Simulation summary

## isolated N adatom on clean Ta-terminated θ-TaN(0001)
rev-vdW-DF2 results
height above the clean surface's outermost atom (at the easiest hop's saddle): 1.21 Å